Simulation summary

the aqueous cleavage of the B-N bond of B(OH)2-NHSiH3 (a cluster model of SiBN) by HF with H3O⁺, 3 further explicit waters, etchant at 1 mol/L, its parts already together, associative path by DLPNO-CCSD(T)/CBS//B3LYP-D4 plus ωB97M-V/SMD solvation (remark: this method missed its lab check; the change with temperature is unreliable) → log10 of the Eyring rate per bond in s⁻¹ (80 °C, 1 mol/L of preassociated etchant) 5.7
aqueous cleavage of the B-O bond of [B(OH)2F-OSiH3]⁻ (a cluster model of borosilicate glass) by water (helped by H3PO4), 3 further explicit waters, etchant at 1 mol/L, dissociative path by LC-ωPBE-D3(BJ)/SMD//B3LYP-D4 (remark: this method missed its lab check; the change with temperature is unreliable) → log10 of the Eyring rate per bond in s⁻¹ (80 °C, 1 mol/L of etchant) 6.2, log10 of the Eyring rate per bond in s⁻¹ (160 °C, 1 mol/L of etchant) 5.6
Si-N bond-breaking reaction in wet etching of silicon nitride by aqueous F⁻ (cluster model SiF₃-NHSiH₃), no further explicit waters, etchant at 1 mol/L, associative path by DLPNO-CCSD(T)/CBS//B3LYP-D4 plus ωB97M-V/SMD solvation (remark: this method missed its lab check; the change with temperature is unreliable; rough, as its top isn't a saddle; with so few waters the separated reactants lie too high, so the etchant seems too reactive; ωB97M-V's Si-N barriers are far below those from measured etch rates) → log10 of the Eyring rate per bond in s⁻¹ (80 °C, 1 mol/L of etchant) -18.2
Si-Cl cleavage in Si(SiH₃)₃-Cl by F⁻ (halogen-etched Si cluster model, aqueous), 4 further explicit waters, etchant at 1 mol/L, associative path by ωB97M-V/C-PCM//B3LYP-D4 (remark: this method missed its lab check; the change with temperature is unreliable; rough, as its top isn't a saddle) → log10 of the Eyring rate per bond in s⁻¹ (80 °C, 1 mol/L of etchant) 6.5
silicon nitride wet-etch step in which aqueous H₃O⁺ breaks the Si-N bond of the model cluster SiF₃-NH₂ by acid hydrolysis, 3 further explicit waters, etchant at 1 mol/L, associative path by LC-ωPBE-D3(BJ)/SMD//B3LYP-D4 (remark: this method missed its lab check; the change with temperature is unreliable; probably too high, as the hydronium must stay beside the bond; ωB97M-V's Si-N barriers are far below those from measured etch rates) → log10 of the Eyring rate per bond in s⁻¹ (80 °C, 1 mol/L of etchant) 2.7, log10 of the Eyring rate per bond in s⁻¹ (160 °C, 1 mol/L of etchant) 2.7
aqueous oxidation of the Si-Sb bond of SiH2(OH)-SbH2 (a cluster model of antimony-doped silicon) by peracetic acid, 3 further explicit waters, etchant at 1 mol/L, multistep oxidation by LC-ωPBE-D3(BJ)/SMD//B3LYP-D4 (remark: this method missed its lab check; the change with temperature is unreliable; B3LYP-D4 and ωB97M-V disagree, so the saddle may be misplaced) → log10 of the Eyring rate per bond in s⁻¹ (80 °C, 1 mol/L of etchant) -4.1
reaction of the Cl⁻ anion with Hf(OH)₃–OHf(OH)₃ (model compound for HfO₂) that cleaves the Hf–O linkage in water, 3 further explicit waters, etchant at 1 mol/L, a path on which the metal first binds the new group by PBE0-D3(BJ)/SMD//B3LYP-D4 (remark: this method missed its lab check; the change with temperature is unreliable; the metal has fewer neighbors than in many solids, so may react far more easily than its film; the metal may hold too few waters; ωB97M-V's barriers on metals are below measured ones; forms with a further bridge, which can be much lower, were left out) → log10 of the Eyring rate per bond in s⁻¹ (80 °C, 1 mol/L of etchant) 4.3
aqueous cleavage of the Si-N bond of Si(NH2)3-NH2 (a cluster model of silicon nitride) by acetic acid, 3 further explicit waters, etchant at 1 mol/L, associative path by PBE0-D3(BJ)/SMD//B3LYP-D4 (remark: this method missed its lab check; the change with temperature is unreliable; ωB97M-V's Si-N barriers are far below those from measured etch rates) → log10 of the Eyring rate per bond in s⁻¹ (80 °C, 1 mol/L of etchant) 8.8
Si–O bond cleavage in the low-k organosilicate cluster model Si(CH₃)(OH)₂–OSiH₃ by F⁻ with NH₄⁺ in aqueous solution, 3 further explicit waters, etchant at 1 mol/L, its parts already together, associative path by r2SCAN-D4/SMD//B3LYP-D4 (remark: this method missed its lab check; the change with temperature is unreliable) → log10 of the Eyring rate per bond in s⁻¹ (80 °C, 1 mol/L of preassociated etchant) 2.5
aqueous Ti(OH)₂F-OTi(OH)₃ + HF reaction (Ti–O cleavage, TiO₂ cluster model), 3 further explicit waters, etchant at 1 mol/L, a path on which the metal first binds the new group by LC-ωPBE-D3(BJ)/SMD//B3LYP-D4 (remark: this method missed its lab check; the change with temperature is unreliable; the metal has fewer neighbors than in many solids, so may react far more easily than its film; the metal may hold too few waters; ωB97M-V's barriers on metals are below measured ones; forms with a further bridge, which can be much lower, were left out) → log10 of the Eyring rate per bond in s⁻¹ (80 °C, 1 mol/L of etchant) 6.6
the aqueous cleavage of the Si-H bond of Si(SiH3)3-H (a cluster model of silicon) by HF with HCl, 3 further explicit waters, etchant at 1 mol/L, its parts already together, direct path with no adduct by LC-ωPBE-D3(BJ)/SMD//B3LYP-D4 (remark: this method missed its lab check; the change with temperature is unreliable) → log10 of the Eyring rate per bond in s⁻¹ (80 °C, 1 mol/L of preassociated etchant) -3.1
reaction of the F⁻ anion with Ge(OH)₂F–OGe(OH)₃ (model compound for GeO₂) that cleaves the Ge–O linkage in water, 3 further explicit waters, etchant at 1 mol/L, associative path by LC-ωPBE-D3(BJ)/SMD//B3LYP-D4 (remark: this method missed its lab check; the change with temperature is unreliable) → log10 of the Eyring rate per bond in s⁻¹ (80 °C, 1 mol/L of etchant) 5.2
aqueous Ti(OH)₂F-OTi(OH)₃ + HF + H₃O⁺ reaction (Ti–O cleavage, TiO₂ cluster model), 3 further explicit waters, etchant at 1 mol/L, its parts already together, a path on which the metal first binds the new group by LC-ωPBE-D3(BJ)/SMD//B3LYP-D4 (remark: this method missed its lab check; the change with temperature is unreliable; the metal has fewer neighbors than in many solids, so may react far more easily than its film; the metal may hold too few waters; ωB97M-V's barriers on metals are below measured ones; forms with a further bridge, which can be much lower, were left out) → log10 of the Eyring rate per bond in s⁻¹ (80 °C, 1 mol/L of preassociated etchant) 4.4
Ge–H bond cleavage by F⁻ in the germanium cluster model GeH(GeH₃)₂–H in aqueous solution, 4 further explicit waters, etchant at 1 mol/L, direct path with no adduct by PBE0-D3(BJ)/SMD//B3LYP-D4 (remark: this method missed its lab check; the change with temperature is unreliable; ωB97M-V's barriers for Ge and SiGe are far above those from measured etch rates) → log10 of the Eyring rate per bond in s⁻¹ (80 °C, 1 mol/L of etchant) -12.5
the aqueous cleavage of the Si-O bond of Si(OH)2F-OSiH3 (a cluster model of SiO2) by acid hydrolysis with H3O⁺, 1 further explicit water, etchant at 1 mol/L, associative path by DLPNO-CCSD(T)/CBS//B3LYP-D4 plus ωB97M-V/SMD solvation (remark: this method missed its lab check; the change with temperature is unreliable; a structure keeps a stray imaginary mode; with so few waters the separated reactants lie too high, so the etchant seems too reactive) → log10 of the Eyring rate per bond in s⁻¹ (80 °C, 1 mol/L of etchant) -1.2, log10 of the Eyring rate per bond in s⁻¹ (160 °C, 1 mol/L of etchant) 0.0
Sn–O bond-breaking reaction of HF with the Sn(OH)₃-OSn(OH)₂CH₃ cluster (Sn-oxo photoresist model) in water, 3 further explicit waters, etchant at 1 mol/L, a path on which the metal first binds the new group by ωB97M-V/C-PCM//B3LYP-D4 (remark: this method missed its lab check; the change with temperature is unreliable; rough, as its top isn't a saddle; the metal has fewer neighbors than in many solids, so may react far more easily than its film; the metal may hold too few waters; ωB97M-V's barriers on metals are below measured ones; forms with a further bridge, which can be much lower, were left out) → log10 of the Eyring rate per bond in s⁻¹ (80 °C, 1 mol/L of etchant) 6.6
the aqueous cleavage of the Si-N bond of Si(OH)2-NH in the ring Si(OH)2NH(SiH2NH)3 (a cluster model of silicon nitride) by HF, 3 further explicit waters, etchant at 1 mol/L, associative path by PBE0-D3(BJ)/SMD//B3LYP-D4 (remark: this method missed its lab check; the change with temperature is unreliable; ωB97M-V's Si-N barriers are far below those from measured etch rates) → log10 of the Eyring rate per bond in s⁻¹ (80 °C, 1 mol/L of etchant) 4.0
aqueous-phase scission of the Si-O linkage by H₂PO₄⁻ in the Si(CH₃)(OH)₂-OSiH₃ cluster representing an organosilicate low-κ dielectric, 3 further explicit waters, etchant at 1 mol/L, associative path by r2SCAN-D4/SMD//B3LYP-D4 (remark: this method missed its lab check; the change with temperature is unreliable) → log10 of the Eyring rate per bond in s⁻¹ (80 °C, 1 mol/L of etchant) 1.6, log10 of the Eyring rate per bond in s⁻¹ (160 °C, 1 mol/L of etchant) 1.9
Si–O bond cleavage in Si(OH)₃-OSiH₃ (a cluster model of SiO₂) by H₂O₂ in aqueous solution with the reagent's O–O bond left intact, 3 further explicit waters, etchant at 1 mol/L, associative path by PBE0-D3(BJ)/SMD//B3LYP-D4 (remark: this method missed its lab check; the change with temperature is unreliable) → log10 of the Eyring rate per bond in s⁻¹ (80 °C, 1 mol/L of etchant) -2.7
acidic Ta–O hydrolysis (cluster: TaO(OH)₂-OTaO(OH)₂, model for: Ta₂O₅, etchant: aq. H₃O⁺), 1 further explicit water, etchant at 1 mol/L, hydrolysis by ωB97M-V/C-PCM//B3LYP-D4 (remark: this method missed its lab check; the change with temperature is unreliable; rough, as its top isn't a saddle; the metal has fewer neighbors than in many solids, so may react far more easily than its film; the metal may hold too few waters; with so few waters the separated reactants lie too high, so the etchant seems too reactive; ωB97M-V's barriers on metals are below measured ones; forms with a further bridge, which can be much lower, were left out) → log10 of the Eyring rate per bond in s⁻¹ (80 °C, 1 mol/L of etchant) -5.0, log10 of the Eyring rate per bond in s⁻¹ (160 °C, 1 mol/L of etchant) -1.9
oxidation of the Si-Si bond in the silicon cluster model Si(SiH₃)F₂-SiH₃ by HOCl in aqueous solution, 3 further explicit waters, etchant at 1 mol/L, multistep oxidation by r2SCAN-D4/SMD//B3LYP-D4 (remark: this method missed its lab check; the change with temperature is unreliable) → log10 of the Eyring rate per bond in s⁻¹ (80 °C, 1 mol/L of etchant) 7.9
scission of the Si–N bond in a corner Si(NH₂)-NH moiety of the Si₄(NH)₆ cage, a molecular model of silicon nitride with H substituents at the remaining corners, by HF in an aqueous medium, 3 further explicit waters, etchant at 1 mol/L, direct path with no adduct by PBE0-D3(BJ)/SMD//B3LYP-D4 (remark: this method missed its lab check; the change with temperature is unreliable; ωB97M-V's Si-N barriers are far below those from measured etch rates) → log10 of the Eyring rate per bond in s⁻¹ (80 °C, 1 mol/L of etchant) 9.7
the aqueous cleavage of the Si-H bond of Si(SiH3)(NH2)(OH)-H (a cluster model of silicon with nitrogen) by OH⁻, 3 further explicit waters, etchant at 1 mol/L, associative path by r2SCAN-D4/SMD//B3LYP-D4 (remark: this method missed its lab check; the change with temperature is unreliable) → log10 of the Eyring rate per bond in s⁻¹ (80 °C, 1 mol/L of etchant) 5.6
aqueous cleavage of the Si-N bond of Si(NH2)3-N(SiH3)2 (a cluster model of silicon nitride) by HO2⁻ (keeping its O-O bond), 3 further explicit waters, etchant at 1 mol/L, associative path by r2SCAN-D4/SMD//B3LYP-D4 (remark: this method missed its lab check; the change with temperature is unreliable; ωB97M-V's Si-N barriers are far below those from measured etch rates) → log10 of the Eyring rate per bond in s⁻¹ (80 °C, 1 mol/L of etchant) 2.4
aqueous cleavage of the Si-O bond of Si(OH)2-O in the ring Si(OH)2O(Si(OH)2O)2 (a cluster model of strained SiO2) by water (helped by H3PO4), 3 further explicit waters, etchant at 1 mol/L, associative path by LC-ωPBE-D3(BJ)/SMD//B3LYP-D4 (remark: this method missed its lab check; the change with temperature is unreliable) → log10 of the Eyring rate per bond in s⁻¹ (80 °C, 1 mol/L of etchant) 0.7, log10 of the Eyring rate per bond in s⁻¹ (160 °C, 1 mol/L of etchant) 0.5
AcOOH-mediated oxidation of the silicon model compound SiH₂(OH)–SiH(SiH₃)₂ at its Si–Si bond in water, 3 further explicit waters, etchant at 1 mol/L, multistep oxidation by ωB97M-V/C-PCM//B3LYP-D4 (remark: this method missed its lab check; the change with temperature is unreliable) → log10 of the Eyring rate per bond in s⁻¹ (80 °C, 1 mol/L of etchant) -1.8
the aqueous cleavage of the Ge-H bond of GeH(GeH3)2-H (a cluster model of germanium) by F⁻ with NH4⁺, 3 further explicit waters, etchant at 1 mol/L, its parts already together, direct path with no adduct by ωB97M-V/C-PCM//B3LYP-D4 (remark: this method missed its lab check; the change with temperature is unreliable; ωB97M-V's barriers for Ge and SiGe are far above those from measured etch rates) → log10 of the Eyring rate per bond in s⁻¹ (80 °C, 1 mol/L of preassociated etchant) -12.6
the aqueous cleavage of the Si-Ge bond of SiH2(OH)-GeH3 (a cluster model of SiGe) by HF2⁻, 3 further explicit waters, etchant at 1 mol/L, associative path by DLPNO-CCSD(T)/CBS//B3LYP-D4 plus ωB97M-V/SMD solvation (remark: this method missed its lab check; the change with temperature is unreliable; ωB97M-V's barriers for Ge and SiGe are far above those from measured etch rates) → log10 of the Eyring rate per bond in s⁻¹ (80 °C, 1 mol/L of etchant) 2.6
In–O bond-breaking step in the wet etching of In₂O₃ (modeled by the In(OH)₂(H₂O)-OIn(OH)₂(H₂O) cluster) by aqueous HO₂⁻ with retention of the etchant's O–O bond, 3 further explicit waters, etchant at 1 mol/L, a path on which the metal first binds the new group by PBE0-D3(BJ)/SMD//B3LYP-D4 (remark: this method missed its lab check; the change with temperature is unreliable; the metal has fewer neighbors than in many solids, so may react far more easily than its film; the metal may hold too few waters; ωB97M-V's barriers on metals are below measured ones; forms with a further bridge, which can be much lower, were left out) → log10 of the Eyring rate per bond in s⁻¹ (80 °C, 1 mol/L of etchant) 7.1
hydrolytic Si–N scission mediated by aqueous HF in a Si(OH)₃-NHSiH₃ cluster representing silicon nitride, 3 further explicit waters, etchant at 1 mol/L, associative path by r2SCAN-D4/SMD//B3LYP-D4 (remark: this method missed its lab check; the change with temperature is unreliable; ωB97M-V's Si-N barriers are far below those from measured etch rates) → log10 of the Eyring rate per bond in s⁻¹ (80 °C, 1 mol/L of etchant) 4.7
neutral aqueous hydrolysis of SiH₂(OH)–Ge(SiH₃)₃ (a cluster mimicking SiGe) at the Si–Ge bond, 3 further explicit waters, in pure water, associative path by ωB97M-V/C-PCM//B3LYP-D4 (remark: this method missed its lab check; the change with temperature is unreliable; ωB97M-V's barriers for Ge and SiGe are far above those from measured etch rates) → log10 of the Eyring rate per bond in s⁻¹ (80 °C, in pure water) 2.6, log10 of the Eyring rate per bond in s⁻¹ (160 °C, in pure water) 3.2
the aqueous cleavage of the Si-N bond of Si(OH)3-NHBH2 (a cluster model of SiBN) by HF with H3O⁺, 3 further explicit waters, etchant at 1 mol/L, its parts already together, associative path by r2SCAN-D4/SMD//B3LYP-D4 (remark: this method missed its lab check; the change with temperature is unreliable; ωB97M-V's Si-N barriers are far below those from measured etch rates) → log10 of the Eyring rate per bond in s⁻¹ (80 °C, 1 mol/L of preassociated etchant) 2.7